- Y5Pd2Al3 in Cmcm: r²SCAN phonon-limited resistivity at 300 K 127.7 μΩ cm